First-principles data

crystal & space group & case & functional & result \\
\hline
Pb$_{2}$As$_{3}$O$_{6}$Br & P2$_{1}$/m & Te dopant on a Br site, 1 of 4 replaced & HSE06 & substitutional energy 2.47 eV \\
strontium uranate (SrUO$_{4}$) & R$\bar{3}$m & S dopant on an O site (10-fold site), 6.25% S doping & M06-SX & calculated maximum gap around the Fermi energy 3.663 eV; calculated energy gap between occupied and unoccupied states 3.663 eV \\